At the PBEsol level, a Ge$_{Al}$ center (3-fold site) in Al$_{2}$Ga$_{2}$N$_{3}$P (R3m) (1 out of 8) shows an energy of substitution of 3.26 eV.
According to PBEsol, a Pb$_{Te}^{0}$ center (next to 6 Pb) in ZnSnPb$_{4}$Te$_{6}$ (P1) (36-atom supercell, referenced to the pure elements) has a defect formation enthalpy ΔH$_{f}$ of 2.06 eV.
According to r2SCAN, NiNbZrP (010) (P2$_{1}$/m) (d$_{slab}$ = 8.9 Å) has a density of electronic states g(E) within roughly 0.2 eV on either side of the Fermi level of 0.906 states/eV per atom.
At the HSE12s level, Cd substituting for Ag in Au3Ag2In3 (P63/mcm) (1 in 8) shows a density of electronic states g(E) within roughly 0.4 eV on either side of the Fermi level of 0.250 states/eV per atom.
According to r2SCAN, a Zr$_{Hf}$ center in Al$_{3}$Ti$_{2}$Hf$_{2}$ (Cmmm) (1 out of 8) has an energy of substitution of -0.04 eV.
According to HSE06, the (010) surface of La3SnSb2 (Immm) (9.7 Å film) has a density of electronic states g(E) within roughly 0.2 eV on either side of the Fermi level of 0.469 states/eV per atom.
At the r2SCAN+D3(BJ) level, Be$_{2}$HgZnSe$_{4}$ (Cm) shows a calculated widest band gap in the vicinity of the Fermi level of 1.591 eV and a calculated ε(lowest unoccupied) − ε(highest occupied) of 1.591 eV.
According to PBEsol, SnNb$_{8}$ (110) (I4/mmm) (d$_{slab}$ = 13.9 Å) has a density of electronic states g(E) within roughly 0.2 eV on either side of the Fermi level of 1.197 states/eV per atom.
According to r2SCAN, GaPd$_{2}$RhSc$_{4}$ (R-3m) has a formation energy of -0.90 eV/atom.
According to PET-MAD-S 1.6+D3(BJ) (machine-learned potential), Cs2CdSnTe4 (I-42m) has a V/N of 38.8 Å³ per atom.
At the HSE03 level, a (11-20) thin film of FePtO$_{2}$ (approximately 8 Å thick, indexed in the ordered unit cell, with Cr on the outermost Fe sites) shows a calculated band gap of 0.00 eV.
At the r2SCAN level, Mg3Y3PtGa2 (P31m) shows a density of electronic states g(E) within roughly 0.4 eV on either side of the Fermi level of 0.673 states/eV per atom.
According to MS2, NaKRbSb (110) (F-43m) (d$_{slab}$ = 14.4 Å) has an E$_{vac}$ − E$_{CBM}$ of 1.63 eV.
At the LDA level, a Ce$_{Ti}$ center in rock-salt TiC (Fm-3m) (1 out of 16) shows a density of electronic states g(E) within roughly 0.4 eV on either side of the Fermi level of 0.214 states/eV per atom.
At the OFR2 level, NbZrNO$_{3}$ (100) (P2$_{1}$) (d$_{slab}$ = 10.0 Å) shows a calculated band gap of 2.67 eV.
According to r2SCAN+rVV10, InSc$_{3}$S$_{6}$ (R3) (remark: doubtful: it includes the strain energy of another functional's geometry) has a formation energy of -1.87 eV/atom.
At the r2SCAN level, a Cd$_{Ta}$ center in 2H-TaS$_{2}$ (1 out of 8) (remark: doubtful: it includes the strain energy of another functional's geometry) shows an energy of substitution of 4.03 eV.
According to HSE06, Pd$_{13}$Pt$_{3}$ (Amm2) has a density of electronic states g(E) within roughly 0.4 eV on either side of the Fermi level of 1.256 states/eV per atom.
According to r2SCAN+D3(BJ), a Ga$_{Sn}$ center in Sn$_{3}$HfS$_{7}$Se (R3m) (1 out of 12) has an energy of substitution of 0.89 eV.
At the r2SCAN level, In$_{3}$PtBa (P4/nmm) shows an a-axis lattice constant of 4.859 angstrom, a cell parameter along the c axis of 11.45 angstrom, a density of 8.319 g/cc, an average nearest-neighbor distance ⟨d$_{NN}$⟩ of 2.943 angstrom and a shortest nearest-neighbor distance of 2.659 angstrom.
At the PBEsol level, an Al$_{Ag}^{0}$ center (site 2 of 3) in Al$_{5}$Ag$_{3}$ (P4mm) (Al-rich limit, 32-atom supercell) shows a defect formation enthalpy ΔH$_{f}$ of 0.07 eV.
According to HSE12, Ir$_{4}$Ru (110) (I4/m) (d$_{slab}$ = 17.1 Å) (remark: doubtful: it includes the strain energy of another functional's geometry) has a γ$_{surf}$ of 3.76 J/m².
According to PBEsol, a (100) thin film of ZnPt$_{2}$Rh (~8 Å thick ({110} of the parent tetragonal lattice)) has a density of electronic states g(E) within roughly 0.2 eV on either side of the Fermi level of 1.017 states/eV per atom and a maximum site-projected spin moment of 0.000 μ_B.
At the SevenNet-l3i5 (machine-learned potential) level, PdCo$_{5}$ (10-10) (P-3m1) (d$_{slab}$ = 4.4 Å) shows a γ$_{surf}$ of 2.12 J/m².